Computed values

According to Boltzmann equation in r2SCAN, rhombohedral LaBi3Ge3Se9S3 (space group R3c) (temperature: 450) has a directionally averaged lattice thermal conductivity κL at 450 K from the r2SCAN phonon BTE of 0.27 W m⁻¹ K⁻¹, a minimum over directions of the lattice thermal conductivity κl at 450 K from r2SCAN Boltzmann transport of 0.26 W m⁻¹ K⁻¹, a lattice thermal conductivity anisotropy ratio κ_max/κ_min at 450 K (BTE, r2SCAN) of 1.05, a mean phonon Γ/ω at 450 K (r2SCAN BTE) of 6.18 % and a r2SCAN BTE coherent share of κ_lat at 450 K of 64.89 %.
According to r2SCAN+rVV10, cubic HfPtSb (space group F-43m) has a ΔHf of -0.7 eV/atom.